First-principles data

GGA-PBEsol run on HgZn7Te8 (P3m1) finished: mean atomic volume = 29 Å³/atom
r²SCAN run on RbVCl6 (R-3) finished: mean atomic volume = 26 Å³/atom
HSE run on YAgPb2S4 (P2/m) finished: mean atomic volume = 24 Å³/atom
vdW-DF run on WV2S6 (R-3) finished: mean atomic volume = 19 Å³/atom
r2SCAN+SOC run on KNaBa2Br6 (R3), +1.5% biaxial strain in the (0001) plane finished: mean atomic volume = 40 Å³/atom
GGA-PBEsol run on GaAlIn3BAs6 (Cm) finished: mean atomic volume = 23 Å³/atom
HSE run on Rh2PdAuNi4Ge4 (I4mm) finished: mean atomic volume = 13 Å³/atom
PET-OMat-S (machine-learned potential) run on Ge5Si3 (Cm), -1% (010) biaxial strain finished: mean atomic volume = 22 Å³/atom
GGA-PBEsol run on Li5Ni (P-62m) finished: mean atomic volume = 15 Å³/atom
GGA-PBEsol run on MgAuZn2Se4 (I-42m) finished: mean atomic volume = 24 Å³/atom
HSE run on NaAgFeBr4 (P2/m) finished: mean atomic volume = 28 Å³/atom
r²SCAN run on AgBSiO4 (I-4) finished: mean atomic volume = 11 Å³/atom